First-principles data

Fe2GaSi [Fm-3m] by r²SCAN => E_f -0.03 eV per atom
LaY₂Pt [Pnma] by r²SCAN => E_f -0.72 eV per atom
ferberite (FeWO4) [P2/c] by HSE => E_f -2.00 eV per atom; vs experimental value: formation enthalpy -1188 kJ/mol (monoclinic)
L10 PtZn by r²SCAN+rVV10 => E_f -0.63 eV per atom
thortveitite-type Mn₂As₂O₇ by r²SCAN+U => E_f -1.75 eV per atom
SrRhSiN [P4/nmm] by r²SCAN => E_f -1.18 eV per atom
GeAsSe [C2/m] by r²SCAN+rVV10 => E_f -0.14 eV per atom
V₂RuPt [Cmmm] by GGA-PBEsol => E_f -0.41 eV per atom
Ba₂Ti₅O₉ [Pmm2] by r²SCAN+U => E_f -3.08 eV per atom
K3B6O10Br [R3m] by r²SCAN+rVV10 => E_f -2.57 eV per atom
inverse trirutile Cr2WO6 [P42/mnm] by r²SCAN+U => E_f -2.32 eV per atom
Mg₃Ga₂Se₆ [R3] by r²SCAN+rVV10 => E_f -1.07 eV per atom
Ruddlesden-Popper Ba₃Zr₂S₇ [I4/mmm] by r²SCAN => E_f -2.19 eV per atom
CsAlO₂ [Fd-3m] by r²SCAN => E_f -2.77 eV per atom
Pt₄Si [P4/nmm] by r²SCAN => E_f -0.48 eV per atom
Sr₃Al₂O₆ [C2/c] by r²SCAN => E_f -3.14 eV per atom; vs experimental value: Sr3Al2O6 (Pa-3): formation enthalpy -3544.7 kJ/mol (298 K)
MgCrF₆ [R-3] by r²SCANh => E_f -3.20 eV per atom
Al3CrO6 [R3] by r²SCAN => E_f -3.09 eV per atom
CuFeO₃ [R-3] by r²SCAN+U => E_f -1.17 eV per atom
Li₄ZnN₂ [R-3m] by r²SCAN => E_f -0.48 eV per atom
FeTi₂O₅ [Cmcm] by HSE => E_f -2.82 eV per atom
Ag₂InAlTe₄ [I-4] by r²SCAN+rVV10 => E_f -0.36 eV per atom
SnIrTe [P2₁/c] by r²SCAN => E_f -0.40 eV per atom
TlSe-type InGaTe2 [I4/mcm] by r²SCAN+rVV10 => E_f -0.35 eV per atom
MnFe₄Ga [P-3m1] by r²SCAN => E_f -0.06 eV per atom
BeAlSiO₄(OH) [P2₁/c] by r²SCAN => E_f -2.79 eV per atom; vs experimental value: formation enthalpy -2533 kJ/mol (euclase, 298 K)
MgRhSb [F-43m] by GGA-PBEsol => E_f -0.50 eV per atom
MnSe₂O₅ [C2/c] by r²SCAN+U => E_f -1.23 eV per atom
YCuSi [P6₃/mmc] by r²SCAN => E_f -0.74 eV per atom
HgNO₃ [P2₁] by r²SCAN+rVV10 => E_f -0.38 eV per atom
Sb₁₀Se₃ [R-3m] by r²SCAN+rVV10 => E_f -0.09 eV per atom
CaTiF₆ [Fm-3m] by r²SCAN => E_f -3.91 eV per atom